2H-tungsten disulfide, selenium dopant on a sulfur site by DD-RSH-CAM → distance between Se and its nearest neighbor W in the 0 charge state 2.51 angstrom, magnitude of the Se displacement from its lattice site for defect charge 0 0.16 angstrom